First-principles data

formula; case; theory; remark; C_Q(²H) [MHz]; electric field gradient asymmetry parameter
non-crystalline In–Ga–Zn oxide with [In]:[Ga]:[Zn] = 5:1:6; "H atom (neighbours Ga at 1.55 Å (which has 3 O); nearest O at 2.59 and 2.76 Å) at an O vacancy holding two H (charge 0; as one H on metal and a hydroxyl; the missing O was bonded to 2 In and 1 Ga; nearest metals Ga at 1.9 Å, In at 2.3 Å, In at 2.5 Å, Zn at 3.2 Å and Zn at 3.8 Å)"; HSE06 on r²SCAN geometries; "such values missed their lab check, which had only other elements; a learned potential made the glass; it may ionize in a larger cell"; 0.079; 0.10
amorphous In-Ga mixed oxide with a molar In-to-Ga ratio of 3:1; "H atom (neighbours In at 1.86 Å (which has 5 O), In at 1.91 Å (4 O); nearest O at 2.37 and 2.58 Å) at an O vacancy holding one H (charge +1; as H on metal; the missing O was bonded to 3 In and 1 Ga; nearest metals In at 2.0 Å, In at 2.1 Å, Ga at 2.1 Å, In at 2.7 Å and Ga at 3.7 Å)"; HSE06 on r²SCAN geometries; "such values missed their lab check, which had only other elements; a learned potential made the glass"; 0.040; 0.73
amorphous In-Ga mixed oxide with a molar In-to-Ga ratio of 2:1; "H atom (of a hydroxyl; nearest O at 1.014 and 1.52 Å; its O has Ga at 1.86 Å (which has 5 O), Ga at 1.96 Å (6 O)) at an O vacancy holding two H (charge +2; as one H on metal and a hydroxyl; the missing O was bonded to 1 In and 2 Ga; nearest metals Ga at 1.8 Å, Ga at 2.0 Å, In at 2.6 Å, In at 3.3 Å and In at 3.3 Å)"; HSE06 on r²SCAN geometries; "such values missed their lab check, which had only other elements; a learned potential made the glass; includes a lasting rearrangement of the glass"; 0.157; 0.17
Ga2O3 (amorphous); "H atom (of a hydroxyl; nearest O at 0.979 and 1.91 Å; its O has Ga at 2.05 Å (which has 6 O), Ga at 2.12 Å (5 O), Ga at 2.19 Å (5 O)) at interstitial H (charge +1; as a hydroxyl; nearest metals Ga at 2.5 Å, Ga at 2.5 Å, Ga at 2.6 Å, Ga at 2.8 Å and Ga at 2.8 Å)"; HSE06 on r²SCAN geometries; "such values missed their lab check, which had only other elements; a learned potential made the glass"; 0.254; 0.03
non-crystalline In–Ga–Zn oxide with [In]:[Ga]:[Zn] = 3:2:1; "H atom (neighbours In at 1.79 Å (which has 4 O); nearest O at 2.65 and 2.85 Å) at an O vacancy holding one H (charge -1; as H on metal; the missing O was bonded to 2 In, 1 Ga and 1 Zn; nearest metals Ga at 2.1 Å, In at 2.1 Å, Zn at 2.5 Å, In at 2.5 Å and In at 3.6 Å)"; LAK on r²SCAN geometries; "such values missed their lab check, which had only other elements; a learned potential made the glass; metals trap two of the electrons, and in HSE06 such forms are almost never as stable as charge +1; includes a lasting rearrangement of the glass"; 0.056; 0.04
InGaZnO4 (amorphous); "H atom (neighbours Ga at 1.63 Å (which has 4 O), In at 2.24 Å (5 O); nearest O at 2.49 and 2.52 Å) at an O vacancy with one H 4.1 Å away (charge -1; as H on metal; the missing O was bonded to 2 Ga and 1 Zn; the metals nearest to the vacant site are In at 2.0 Å, In at 2.1 Å, In at 2.4 Å, Ga at 2.8 Å and Ga at 3.5 Å)"; HSE06 on r²SCAN geometries; "such values missed their lab check, which had only other elements; a learned potential made the glass; it may ionize in a larger cell; metals trap two of the electrons, and in HSE06 such forms are almost never as stable as charge +1"; 0.049; 0.26
amorphous In-Zn mixed oxide with a molar In-to-Zn ratio of 1:2; "H atom (neighbours Zn at 1.65 Å (which has 3 O), In at 2.00 Å (5 O), In at 2.17 Å (4 O); nearest O at 2.61 and 2.86 Å) at an O vacancy holding two H (charge +2; as one H on metal and a hydroxyl; the missing O was bonded to 2 In and 1 Zn; nearest metals Zn at 1.9 Å, In at 2.0 Å, In at 2.0 Å, In at 3.2 Å and Zn at 3.9 Å)"; r²SCAN; "such values missed their lab check, which had only other elements; a learned potential made the glass"; 0.049; 0.83
amorphous In-Zn mixed oxide with a molar In-to-Zn ratio of 1:3; "H atom (of a hydroxyl; nearest O at 1.005 and 1.64 Å; its O has Zn at 2.04 Å (which has 4 O), Zn at 2.07 Å (4 O), In at 2.31 Å (6 O)) at interstitial H (charge +1; as a hydroxyl; nearest metals Zn at 2.2 Å, Zn at 2.5 Å, In at 2.7 Å, In at 2.8 Å and Zn at 2.8 Å)"; LAK on r²SCAN geometries; "such values missed their lab check, which had only other elements; a learned potential made the glass"; 0.181; 0.04
amorphous In-Ga-Zn oxide (In:Ga:Zn = 2:1:3); "H atom (neighbours Zn at 1.61 Å (which has 3 O), Zn at 1.80 Å (3 O); nearest O at 2.65 and 2.66 Å) at an O vacancy holding one H (charge -1; as H on metal; the missing O was bonded to 2 In and 2 Zn; nearest metals Zn at 1.5 Å, In at 1.7 Å, Zn at 2.1 Å, In at 2.5 Å and In at 3.5 Å)"; HSE06 on r²SCAN geometries; "such values missed their lab check, which had only other elements; a learned potential made the glass; it may ionize in a larger cell; metals trap two of the electrons, and in HSE06 such forms are almost never as stable as charge +1"; 0.056; 0.53
amorphous In-Ga-Zn oxide (In:Ga:Zn = 2:3:1); "H atom (neighbours In at 1.75 Å (which has 4 O), Ga at 1.86 Å (3 O); nearest O at 2.34 and 2.36 Å) at an O vacancy with one H 2.9 Å away (charge -1; as H on metal; the missing O was bonded to 1 In and 2 Ga; the metals nearest to the vacant site are Ga at 1.4 Å, Ga at 1.6 Å, In at 2.2 Å, Ga at 2.8 Å and Ga at 3.5 Å)"; HSE06 on r²SCAN geometries; "such values missed their lab check, which had only other elements; a learned potential made the glass; metals trap two of the electrons, and in HSE06 such forms are almost never as stable as charge +1"; 0.080; 0.16
amorphous Ga-Zn mixed oxide with a molar Ga-to-Zn ratio of 1:1; "H atom (neighbours Ga at 1.63 Å (which has 3 O), Zn at 1.88 Å (3 O); nearest O at 2.82 and 2.92 Å) at an O vacancy holding one H (charge -1; as H on metal; the missing O was bonded to 1 Ga and 2 Zn; nearest metals Ga at 1.7 Å, Zn at 2.0 Å, Zn at 2.3 Å, Zn at 2.8 Å and Ga at 3.6 Å)"; HSE06 on r²SCAN geometries; "such values missed their lab check, which had only other elements; a learned potential made the glass; it may ionize in a larger cell; metals trap two of the electrons"; 0.069; 0.31
non-crystalline In–Ga–Zn oxide with [In]:[Ga]:[Zn] = 1:2:1; "H atom (neighbours Ga at 1.60 Å (which has 3 O), Zn at 1.99 Å (4 O); nearest O at 2.63 and 2.73 Å) at an O vacancy holding one H (charge +1; as H on metal; the missing O was bonded to 2 Ga and 1 Zn; nearest metals Ga at 1.7 Å, Zn at 2.2 Å, Ga at 2.9 Å, Ga at 3.0 Å and Zn at 3.3 Å)"; LAK on r²SCAN geometries; "such values missed their lab check, which had only other elements; a learned potential made the glass; includes a lasting rearrangement of the glass"; 0.078; 0.09